{"compound": "O vacancy with added S near the amorphous SiO2/amorphous InGaZnO4 interface (model 2)", "system": "d_int = 1.7 Å (in a-SiO2, from interface #1)", "method": "DFT (r2SCAN)", "remark": "one site in one model; a nearby site is lower; a lower state of another sort isn't counted; includes a wider rearrangement of the stack; not checked against measurements", "E_b(S) at constant q = +1 (vs. free S atom, E_b > 0 means bound) [eV]": 4.53}